DFT results

According to r2SCAN+rVV10, hexagonal Nd<sub>5</sub>Sb<sub>3</sub> in P6<sub>3</sub>/mcm, No. 193 has an optical dielectric constant (real part, 633 nm) of 4.3 and an ε<sub>2</sub> at 633 nm of 12.
At the r2SCAN+rVV10 level, triclinic C<sub>6</sub>H<sub>14</sub>N<sub>2</sub>O<sub>10</sub> in P-1, No. 2 shows a V<sub>zz</sub>(N) of -3.35 ×10²¹ V/m², a N-site field-gradient asymmetry parameter of 0.07, an abs(C<sub>Q</sub>) for N of 1.66 MHz and a frequency of the uppermost N NQR line of 1.27 MHz.
According to DFT-r2SCAN, Ni9RuAl2 in P4/mmm has an Im ε<sub>inter</sub> at ħω = 0.5 eV of 58, an Im ε<sub>inter</sub> at ħω = 0.75 eV of 54, an Im ε<sub>inter</sub> at ħω = 1 eV of 50, an Im ε<sub>inter</sub> at ħω = 1.25 eV of 49, an Im ε<sub>inter</sub> at ħω = 1.5 eV of 43 and an Im ε<sub>inter</sub> at ħω = 2 eV of 27.
According to DFT-r2SCAN, rhombohedral Sr<sub>4</sub>AuO<sub>6</sub> in R-3c, No. 167 has an average spin moment per Au atom including induced moments of 0.99 μ_B.
According to r2SCAN+rVV10, rhombohedral Cs<sub>2</sub>Ag<sub>2</sub>Cd in R-3m, No. 166 has a mean atomic volume of 46 Å3/atom.
According to DFT-r2SCAN, tetragonal Mg<sub>2</sub>VNi<sub>9</sub> in P4/mmm, No. 123 has a plasma frequency of 2.92 eV, a root mean square (RMS) electron velocity on the Fermi surface of 2.71 ×10⁵ m/s, a product of resistivity and mean free path of 18.7 ×10⁻¹⁶ Ω m², a ħω_p,min of 2.30 eV, a maximum Drude plasma frequency of 3.19 eV and a product of resistivity and electron mean free path along the most favourable axis of 15.8 ×10⁻¹⁶ Ω m².
At the DFT-r2SCAN level, orthorhombic Mg<sub>6</sub>NiPt<sub>5</sub> in Cmmm, No. 65 shows a plasma frequency of 6.57 eV, a root mean square (RMS) electron velocity on the Fermi surface of 10.9 ×10⁵ m/s, a product of resistivity and mean free path of 12.7 ×10⁻¹⁶ Ω m², a ħω_p,min of 6.02 eV, a maximum Drude plasma frequency of 7.39 eV and a product of resistivity and electron mean free path along the most favourable axis of 9.80 ×10⁻¹⁶ Ω m².
At the DFT-r2SCAN level, monoclinic Rb<sub>2</sub>SrCd<sub>2</sub>O<sub>4</sub> in C2/m, No. 12 shows an E<sub>g</sub> (r2SCAN, no SOC) of 1.76 eV.
At the DFT-r2SCAN level, Mg2CuN in Cmcm shows a NN Mg–N separation of 2.10 Å and a shortest Cu–Cu bond length of 2.37 Å.
According to DFT-r2SCAN, tetragonal VPd<sub>5</sub>Zn in P4/mmm, No. 123 has an average spin moment per V atom including induced moments of 1.25 μ_B.
According to DFT-r2SCAN, cubic Mg<sub>4</sub>Ir<sub>7</sub>As<sub>6</sub> in Im-3m, No. 229 has an abs(C<sub>Q</sub>) for As of 9.83 MHz and a frequency of the uppermost As NQR line of 4.92 MHz.
According to DFT-HSE06, tetragonal ZnMnRuO<sub>6</sub> in P4<sub>2</sub>nm, No. 102 has a calculated band gap of 1.2 eV.
According to DFT-r2SCAN, orthorhombic ditantalum carbide in Pnnm, No. 58 has a tantalum 5d occupation number per atom of 3.9, a DOS-weighted average of E − E<sub>F</sub> over occupied Ta 5d states of -2.91 eV, a carbon 2p occupation number per atom of 3.3 and a DOS-weighted average of E − E<sub>F</sub> over occupied C 2p states of -4.60 eV.
According to DFT-r2SCAN, orthorhombic Ba<sub>2</sub>SrO<sub>3</sub> in Fddd, No. 70 has a distance to the convex hull of 19 meV/atom, an atomisation energy per atom of 5.21 eV atom⁻¹ and a D<sub>calc</sub> of 5.71 g/cm3.
According to DFT-r2SCAN, tetragonal Mg<sub>6</sub>ZnSn in P4/mmm, No. 123 has an average interband ε₂ between 800 and 2500 nm of 45.
At the DFT-r2SCAN level, tetragonal La<sub>2</sub>Pt<sub>4</sub>AgAl<sub>3</sub> in P-4m2, No. 115 shows an average Bader volume per La atom of 21.0 Å³, an average Bader volume per Pt atom of 28.2 Å³, an average Bader volume per Ag atom of 19.2 Å³ and an average Bader volume per Al atom of 8.0 Å³.